Simulation summary

We ran GGA-PBEsol on dicobalt nitride (Co$_2$N) (space group #60) and found that its length of lattice vector a is 4.226 Å, its b lattice parameter is 5.261 Å and its lattice parameter c is 4.725 Å.